DFT results

With PBE0-D3(BJ), we obtain for gaseous [AlI3]2 a shortest Al-I distance, centre to ligand of 2.467 Å, a max. Al-I bond length (central atom to ligand) of 2.659 Å, an intrinsic atomic orbital charge on the central Al of 0.36 e, a net Bader charge on the Al center of 2.17 e and an internuclear distance between the central atoms of 3.505 Å.